{"compound": "Cu2GeS3 (copper germanium sulfide)", "space_group": "No. 157", "method": "r²SCAN", "average interband contribution to Im(ε) in the 800–2500 nm range": 6.2}
{"compound": "La4GeAsI2", "space_group": "P2/m", "method": "r²SCAN+rVV10", "average interband contribution to Im(ε) in the 800–2500 nm range": 11}
{"compound": "Ca2Ir5InB2", "space_group": "No. 127", "method": "r²SCAN", "average interband contribution to Im(ε) in the 800–2500 nm range": 20}
{"compound": "HfTi5Ru4", "space_group": "P4/mmm", "method": "r²SCAN", "average interband contribution to Im(ε) in the 800–2500 nm range": 34}
{"compound": "Ba2MgGa3Ge4", "space_group": "No. 115", "method": "r²SCAN", "average interband contribution to Im(ε) in the 800–2500 nm range": 19}
{"compound": "MgZr2Ag", "space_group": "No. 99", "method": "r²SCAN", "average interband contribution to Im(ε) in the 800–2500 nm range": 35}
{"compound": "CaAuSn", "space_group": "No. 62", "method": "r²SCAN", "average interband contribution to Im(ε) in the 800–2500 nm range": 20}
{"compound": "HfZrPt", "space_group": "Pnma", "method": "r²SCAN", "average interband contribution to Im(ε) in the 800–2500 nm range": 34}
{"compound": "Ti2Ru3Si", "space_group": "No. 65", "method": "r²SCAN", "average interband contribution to Im(ε) in the 800–2500 nm range": 13}
{"compound": "ScPd7As2", "space_group": "No. 139", "method": "r²SCAN", "average interband contribution to Im(ε) in the 800–2500 nm range": 25}
{"compound": "ordered CaGa1.5Al0.5", "space_group": "No. 8", "method": "r²SCAN", "average interband contribution to Im(ε) in the 800–2500 nm range": 27}
{"compound": "Pt5Ge", "space_group": "No. 2", "method": "r²SCAN", "average interband contribution to Im(ε) in the 800–2500 nm range": 49}
{"compound": "LaNiRhGaSb", "space_group": "P4/nmm", "method": "r²SCAN", "average interband contribution to Im(ε) in the 800–2500 nm range": 30}
{"compound": "Mg4GaSn3", "space_group": "No. 25", "method": "r²SCAN", "average interband contribution to Im(ε) in the 800–2500 nm range": 19}
{"compound": "Ba2In2Al", "space_group": "No. 12", "method": "r²SCAN", "average interband contribution to Im(ε) in the 800–2500 nm range": 22}
{"compound": "YbF2 (ytterbium(II) fluoride)", "space_group": "No. 136", "method": "r²SCAN", "average interband contribution to Im(ε) in the 800–2500 nm range": 0.28}